WTeSe on PdSe2 by r2SCAN+rVV10 => areal binding energy 16.2 meV/Å^2, interface spacing 3.32 Å, interfacial dipole -0.0652 eV